First-principles data

formula & symmetry & case & theory & remark & result \\
\hline
amorphous SiO₂ surface with Si-CH₃ species at an areal density of 4.1 nm⁻² & - & intact adsorbed imidazole, adsorbed at a surface density of 0.69 × 10¹⁴ per cm² & r2SCAN on r2SCAN+rVV10 geometries & one small patch, and a learned potential made the glass & change in vacuum level on adsorption (after minus before) 0.26 eV \\
Zn₄Pd₄La₃ & Immm & r²SCAN geometry, a < b < c setting & r2SCAN+SOC & - & ballistic conductance per unit area across the (001) plane 0.312 ×10¹⁵ S/m²; ballistic conductance per unit area across the (100) plane 0.490 ×10¹⁵ S/m²; ballistic conductance per unit area across the (010) plane 0.382 ×10¹⁵ S/m²; ballistic conductance per unit area across the (110) plane 0.486 ×10¹⁵ S/m²; ballistic conductance per unit area across the (101) plane 0.484 ×10¹⁵ S/m²; ballistic conductance per unit area across the (011) plane 0.368 ×10¹⁵ S/m² \\